DFT results

Formula	Symmetry	System	Theory	Remark	Result
Ru4Al3In9	P1	+2.4% biaxial strain in the (001) plane	SevenNet-l3i5 (machine-learned potential)	-	wavenumber of the lowest-lying optical phonon at the Brillouin zone centre (negative if imaginary) 32.65 cm^-1
GaInAs2	Cm	on the lattice of InGaSb2	GGA-PBEsol	-	wavenumber of the lowest-lying optical phonon at the Brillouin zone centre (negative if imaginary) 50.06 cm^-1
MoSbF6	R-3	-	PBEsol0	doubtful: it relaxed to a cell whose proportions differ from the given one's by over 8%	wavenumber of the lowest-lying optical phonon at the Brillouin zone centre (negative if imaginary) 63.74 cm^-1
Al4B2N4AsP	Cm	-	PET-OMat-S (machine-learned potential)	-	wavenumber of the lowest-lying optical phonon at the Brillouin zone centre (negative if imaginary) 149.2 cm^-1
cubic AlNaCs2F6	Fm-3m	+1% biaxial strain in the (001) plane	GGA-PBEsol	-	wavenumber of the lowest-lying optical phonon at the Brillouin zone centre (negative if imaginary) 79.79 cm^-1
BiRu2Mn	Fm-3m	on the lattice of MnRu2Sb	r²SCAN	-	wavenumber of the lowest-lying optical phonon at the Brillouin zone centre (negative if imaginary) 190.7 cm^-1
Al2In3N2P3	R3m	+2.4% uniaxial strain along [1-100]	GGA-PBEsol	-	wavenumber of the lowest-lying optical phonon at the Brillouin zone centre (negative if imaginary) 39.76 cm^-1
CsK4H5	C2/m	-	r²SCAN	-	wavenumber of the lowest-lying optical phonon at the Brillouin zone centre (negative if imaginary) 45.14 cm^-1; average ε_∞ 2.669; orientationally averaged refractive index in the long-wavelength limit 1.634